DFT results

Ge2TaTi (space group Amm2) / PET-OMat-S (machine-learned potential) (remark: doubtful) / bulk modulus B0 139 GPa
beta-Ti3Au (space group Pm-3n), Pt substituting for Au, 1 in 8 / PET-OMat-S (machine-learned potential) / substitution energy -1.13 eV
CuCr2Se4 (space group I41/amd), Co substituting for Cr, 1 in 8 / r²SCAN / density of states within about 0.4 eV of the Fermi energy 0.302 states/eV per atom / spin polarization near the Fermi level 43.79 % / total spin magnetic moment of the cell 18.12 Bohr magnetons / maximum atom-resolved spin moment 2.748 Bohr magnetons
NbS2Se2W (space group Cm) / rev-vdW-DF2 (remark: doubtful: it includes the strain energy of another functional's geometry) / formation energy per atom -0.89 eV per atom